Calculations on the reaction Y-O + H2O → Y-OH + H-O of one molecule with one Y-O bond in amorphous Y2Si2O7 network (at one 2.19 Å bond picked as typical, with the attacked Y bonded to 7 O, and the leaving O to 1 Si and 2 Y at angles of 108° and 141° to the bond) with r²SCAN on r²SCAN+rVV10 geometries (remark: barely checked against measurements; a learned potential made the glass; other bonds change too; probably about 0.2 eV too low, to judge by coupled cluster on molecules; the search is unsure in glasses with a metal; the attacked bond doesn't fully break) yield a transition-state energy (relative to the free gas and the empty glass) of 0.86 eV and an activation barrier (from the molecule's lowest state beside the bond) of 0.33 eV.
With detailed balance with unit sticking on r²SCAN+rVV10//rev-vdW-DF2, we obtain for SiH4 adsorbed on Si-terminated NbSi2(10-12) (remark: the same calculation in rev-vdW-DF2 missed its lab check on binding energies; some starts fell apart, so it may be short-lived) a log10 of the desorption rate constant in s⁻¹ (200 °C) of 6.7, a log10 of the desorption rate constant in s⁻¹ (300 °C) of 8.3 and a log10 of the desorption rate constant in s⁻¹ (400 °C) of 9.4.
Calculations on the reaction Mo(N(CH3)2)2* → Mo(N(CH3)2)* + N(CH3)2* on Si-terminated Mo3Si(110) with optB88-vdW//rev-vdW-DF2 (remark: this method puts whole depositions too far uphill) yield a reaction energy (each species adsorbed separately) of 0.34 eV.
With ωB97M-V/C-PCM//B3LYP-D4, we obtain for the aqueous cleavage of the Mo-O bond of MoO2(OH)-OMoO2OH (a cluster model of MoO3) by HF2⁻ (3 further explicit waters, etchant at 1 mol/L, a path on which the metal first binds the new group) (remark: this method missed its lab check; in ωB97M-V/SMD it lies below a neighboring minimum, so is no barrier from that side; includes the metal's uptake of water; the metal may hold too few waters; forms with a further bridge, which can be much lower, were left out) a Gibbs energy of the third transition state relative to the separated reactants (Mo-O breaks, 25 °C) of -26.6 kJ/mol.
Calculations on the etch step *RhF2 + *F → RhF3(g) (the Rh is an adatom, and takes F from the terrace) on Rh(111) with its terrace covered by 4.0 F per nm² (0.99 nm² cell) with r²SCAN+rVV10 (remark: not checked against measurements; its electronic state is in doubt; r2SCAN+rVV10's magnetism here may be an artefact; the open-shell product is less sure) yield a reaction energy (to the separated products) of 3.94 eV.
With r2SCAN, we obtain for one oxygen atom per cell adsorbed on CsCl-type NiAl(110) (93 Å² surface cell) a mean Al-O bond length between added atoms and the substrate of 1.80 Å and a mean Ni-O bond length between added atoms and the substrate of 1.96 Å.
With r2SCAN, we obtain for F diffusing interstitially in wurtzite beryllium monoxide (path: the lowest for long-range travel within one plane, charge -1) (remark: a rival form or path lies close; not checked against measurements) a lowest principal value of the saddle's elastic dipole less the ground state's orientation average (positive if it expands the crystal) of -3.7 eV, a middle principal value of the saddle's elastic dipole less the ground state's orientation average (positive if it expands the crystal) of -2.3 eV and a highest principal value of the saddle's elastic dipole less the ground state's orientation average (positive if it expands the crystal) of 13.1 eV.
Calculations on the gas-phase dissociation MoCl4(PMe3)2 → MoCl4(PMe3) + PMe3 with ωB97M-V//ωB97X-D3(BJ) (remark: not checked against measurements) yield a bond dissociation energy at 0 K of 1.34 eV.
With HSE06, we obtain for an O vacancy (charge +1; the missing O was bonded to 2 Ga and 2 Zn; nearest metals Ga at 1.7 Å, Zn at 2.4 Å, Zn at 2.7 Å, Ga at 2.9 Å and Zn at 3.3 Å) in amorphous Ga-Zn oxide (Ga:Zn = 1:2) (remark: not checked against measurements; a learned potential made the glass; it may ionize in a larger cell) an energy relative to the mean of the two neighbouring charge states (positive if this form is never stable) of 0.10 eV.
Calculations on an N atom (in C9H17HfN2; bonded to 2 C and Hf; accepting an H bond from O; one of 2 alike) of the adsorbed product of the step O-H* + HfCp(NMe2)3 → O-Hf(C5H5)(NMe2)2* + HNMe2 on α-cristobalite SiO2(101) surface with 4.9 single silanol groups per nm² (coverage 0.61 per nm²) with r²SCAN+rVV10 (remark: the product may have lower forms) yield a bond length N-C of 1.46 Å, a bond length N-Hf of 2.10 Å, a hydrogen-bond length from H to its acceptor (accepted from O) of 1.66 Å and a height above the adsorbate-free surface's top heavy atom of 2.0 Å.
Calculations on AlN in the flat-layer P6_3/mmc-type hexagonal structure (planarity imposed), 27.1% of cation sites occupied by Sc (clamped to the wurtzite phase's (0001) plane at +1% biaxial strain, one quasi-random Al35Sc13N48 cell) with PBEsol (remark: not checked against measurements) yield an energy relative to the wurtzite film of 166.8 meV per formula unit.
Calculations on the gas-phase ligand exchange Ir(MeCp)(cod) + Al(CH3)3 → Ir(CH3)(cod) + Al(MeCp)(CH3)2 (cod: 1,5-cyclooctadiene) with PBE0-D3(BJ)//ωB97X-D3(BJ) (remark: not checked against measurements) yield a reaction enthalpy at 298 K of 171.8 kJ/mol.